Calculated properties

compound  functional  remark  thermochemical threshold E_th(0 K) [eV]
gas-phase dissociative electron attachment e⁻ + SiCl3(NHtBu) → SiCl3⁻ + NHtBu  CCSD(T)//ωB97X-D3(BJ)  not checked against measurements  1.63